DFT results

Crystal; Symmetry; Case; Method; Remark; Result
WGeSi; I4mm, No. 107; neutral interstitial N atom, supercell of 27 atoms; DFT (PBEsol); -; DOS within ~0.4 eV of E_F 0.204 states/eV per atom
MoNbSe₂Te₂; P6̄m2, No. 187; -; vdW-DF; doubtful; DOS within ~0.4 eV of E_F 0.468 states/eV per atom
TiHfN; Cmmm, No. 65; -; DFT (PBE); -; DOS within ~0.4 eV of E_F 0.487 states/eV per atom
WVN₂; Imm2, No. 44; -; DFT (LDA); -; DOS within ~0.4 eV of E_F 0.477 states/eV per atom
ordered W₀.₆Mo₀.₄; Fmmm, No. 69; -; r²SCAN+SOC; -; DOS within ~0.4 eV of E_F 0.495 states/eV per atom
FeMn₂Si; Fm3̄m, No. 225; -; DFT (PBEsol); not the ground state; "DOS within ~0.4 eV of E_F 0.959 states/eV per atom; spin polarization around the Fermi energy 11.82 %; largest atomic spin magnetic moment 2.003 μ_B"
Nb₂VCN₂; P6̄m2, No. 187; substitutional Bi on the vanadium site, 1/4 substitution; DFT (PBE); -; DOS within ~0.4 eV of E_F 0.488 states/eV per atom
PtVTi₂; Fm3̄m, No. 225; neutral vanadium monovacancy, supercell of 32 atoms; RPBE; -; "DOS within ~0.4 eV of E_F 0.924 states/eV per atom; spin polarization around the Fermi energy -37.16 %; net spin magnetisation per cell 5.632 μ_B; largest atomic spin magnetic moment 1.072 μ_B"
hexagonal CuS; -; substitutional N on the S site (4-fold site), 5.56% N-doped; RPBE; -; DOS within ~0.4 eV of E_F 0.331 states/eV per atom
Ge3Si2C; P3m1; Sb substituting for Si (next to 4 Ge), 1 in 8; rSCAN; -; DOS within ~0.4 eV of E_F 0.127 states/eV per atom
α-MoSi2; I4/mmm; Sb substituting for Si, 1 in 18; DFT (LDA); -; DOS within ~0.4 eV of E_F 0.169 states/eV per atom
Nb₂C; Pnma, No. 62; neutral C monovacancy, supercell of 24 atoms; WC; -; DOS within ~0.4 eV of E_F 0.603 states/eV per atom